Simulation summary

With r2SCANh, we obtain for ZnPCl (P6₃/mmc) a magnetic moment per atom of 0.00 Bohr magnetons per atom.
Calculations on ScHS (P213) with r2SCAN yield a magnetic moment per atom of 0.00 Bohr magnetons per atom.
Calculations on CsHgBr₃ (Pm3̄m) with r2SCAN+rVV10 yield a magnetic moment per atom of 0.00 Bohr magnetons per atom.
Calculations on TaGeSb (P4/nmm) with PBEsol yield a magnetic moment per atom of 0.00 Bohr magnetons per atom.
With r2SCAN, we obtain for Fe₄Ru₄AlSi₇ (P4̄3m) a magnetic moment per atom of 0.00 Bohr magnetons per atom.
Calculations on NaPtSeS (C2/m) with r2SCAN+rVV10 yield a magnetic moment per atom of 0.00 Bohr magnetons per atom.
Calculations on TiNbRu2 (P4/mmm) with PBEsol yield a magnetic moment per atom of 0.00 Bohr magnetons per atom.
Calculations on Cu3As (P63cm) with r2SCAN yield a magnetic moment per atom of 0.00 Bohr magnetons per atom.
Calculations on Be2SeS (P-42c) with r2SCAN yield a magnetic moment per atom of 0.00 Bohr magnetons per atom.
With r2SCAN, we obtain for Sc₃Al₈Ge (Pmmm) a magnetic moment per atom of 0.00 Bohr magnetons per atom.
With r2SCAN+rVV10, we obtain for Mo₂Se₃S (P6̄m2) a magnetic moment per atom of 0.00 Bohr magnetons per atom.
Calculations on Hf₄Ta₅C₆ (Cm) with r2SCAN yield a magnetic moment per atom of 0.00 Bohr magnetons per atom.